gaseous SiMe2Cl2⁺, doublet, cation of: dichlorodimethylsilane by ωB97X-D3(BJ) => shortest Si-C distance (center to ligand) 1.834 Å, longest Si-C distance (center to ligand) 2.194 Å, Si-Cl distance (center to ligand) 1.985 Å, C-Si-C angle 101 degrees, smallest C-Si-Cl angle 100 degrees, largest C-Si-Cl angle 118 degrees
SiC (P63mc), 4H polytype, in tension along [2-1-10], other stresses relaxed by r2SCAN => shortest Si-C distance (among the unstrained crystal's neighbours, at the highest stress) 1.86 Å, longest Si-C distance (among the unstrained crystal's neighbours, at the highest stress) 2.18 Å
gaseous SiMe2(OH), name: hydroxodimethylsilicon by ωB97X-D3(BJ) => shortest Si-C distance (center to ligand) 1.871 Å, longest Si-C distance (center to ligand) 1.882 Å, Si-O distance 1.666 Å, C-Si-C angle 111 degrees, smallest C-Si-O angle 105 degrees, largest C-Si-O angle 111 degrees